Simulation summary

1. AuBiS2 in Pnma, no. 62: HSE06+D3 net spin moment 0.0 μB/atom
2. InHgAs2 in P-4m2, no. 115: r²SCAN+rVV10 ΔE_f 0.0 eV/atom
3. Cd2Sr3As2Se2 in R-3m, no. 166: r²SCANh calculated E_g (direct) 1.69 eV, calculated E_g (with SOC) 1.56 eV, theoretical density 5.24 g cm⁻³, formation energy ΔE_cp relative to the most competing phases 1 meV per atom
4. NaLiAl2Te4 in I-42m: r²SCAN+rVV10 ΔE_f -0.8 eV/atom
5. manganosite (manganese(II) oxide): r²SCAN theoretical density 5.48 g cm⁻³, formation energy ΔE_cp relative to the most competing phases 37 meV per atom, cohesive energy of the solid 4.91 eV/atom; vs experimental value: density = 5.4 g/cm³ (given as specific gravity), cohesive energy = 915.1 kJ/mol (298 K)
6. AlB2-type yttrium diboride in P6/mmm, no. 191, H in an interstitial position (H_i): r²SCAN E_b of one added H atom -0.10 eV, volume change on inserting one H atom 1.8 Å3, change in total magnetization of the cell upon insertion of one H atom 0.00 μB
7. CaSiO3 in I4/mcm, N on O's site: r²SCAN, against HSE06's band edges donor ionization energy 4.68 eV, acceptor transition level relative to the valence band maximum 2.02 eV, depth of the deepest N level 2.02 eV
8. Ru4Ta3Li in I4/mmm, no. 139, (314) surface: r²SCAN surface energy σ 2.9 J m-2
9. AlCoTa in Imma, no. 74: r²SCAN, from the Fermi surface mean plasma frequency 3.39 eV
10. Ba4LiSbTe3 in P3m1, no. 156: HSE06 calculated E_g (direct) 1.98 eV, calculated E_g (with SOC) 1.40 eV
11. face-centered cubic nickel, (111) surface: RPBE hydrogen adsorption energy calculated with the RPBE functional -0.38 eV, sulfur adsorption energy calculated with the RPBE functional -1.60 eV, RPBE adsorption energy of H relative to that of S 1.22 eV
12. La2Ca3Te2O12 in P2_1/c, no. 14: r²SCAN rigidity modulus 51 GPa, Young's modulus E 132 GPa
13. Sc2GeSe in Cmcm, no. 63: r²SCAN bulk modulus B 90 GPa
14. Sc2Ni2O7 in Fd-3m, no. 227: HSE06 calculated electronic band gap 2.0 eV
15. calcium indium sulfide (CaIn2S4) in Cccm, no. 66: r²SCAN ΔE_f -1.2 eV/atom
16. SrCu2MnN2 in P4/nmm, elements: metals: r²SCAN lowest energy change on exchanging the positions of two dissimilar atoms 2.15 eV
17. TiSi15C16 in P3m1: r²SCAN ΔE_f -0.3 eV/atom
18. RbCa3Ge4 in Pmmn: r²SCAN theoretical density 3.79 g cm⁻³, formation energy ΔE_cp relative to the most competing phases 33 meV per atom, cohesive energy of the solid 3.42 eV/atom, D(E_F) 0.23 per eV per atom
19. AgPb4V3O12 in P-3: HSE06 ΔE_f -1.8 eV/atom
20. Ta29AsN50 in Cm, no. 8, (11-1) surface: r²SCAN (remark: may be polar) surface energy σ 1.8 J m-2
21. Ta3SiTe6 in Pnma, no. 62: r²SCAN+rVV10 rigidity modulus 27 GPa, Young's modulus E 66 GPa
22. Mn2HfN in P4/nmm, no. 129: r²SCAN net spin moment 0.0 μB/atom
23. Ba4Zr3O9(TeO3) in R3m, (12-32) surface: r²SCAN surface energy σ 1.0 J m-2
24. HfGe2O6 in C2/c: G0W0 with spin-orbit coupling calculated electronic band gap 7.0 eV